When tolovkite (IrSbS) (element: Sb) is calculated with r²SCAN, harmonic, the one-dimensional root-mean-square displacement of antimony at 298 K from r2SCAN is 0.057 Å.